The Hf recoil in hafnia (HfO2) (monoclinic (baddeleyite), β = 99° with a < b < c, 7-coordinated by O, N = 192, T = 0 K, recoil direction d = [-1 0.71 -0.52], 22° from the direction to a bonded neighbour, 0.8 Å miss distance from the O atom 4.9 Å ahead, one trajectory, recoil energy 32.6 eV) was studied in RPBE on r2SCAN geometries (remark: not checked against measurements), where its potential energy over the perfect crystal's (at the trajectory's highest frame) equals 23.31 eV.

The P recoil in gallium(III) phosphide (GaP) (F-43m, no. 216) (one 14.3 eV recoil event along [0.75 0.4 1] in a 144-atom cell at 0 K, 4-fold coordinated by Ga, launched 54° from the vector to a bonded neighbour, initial line of flight passing 1.3 Å from the P atom 3.6 Å ahead) was studied in r2SCAN molecular dynamics, where its potential energy over the perfect crystal's (at 434.44 fs) equals 10.27 eV and its potential energy over the perfect crystal's (at 653.79 fs) equals 7.01 eV.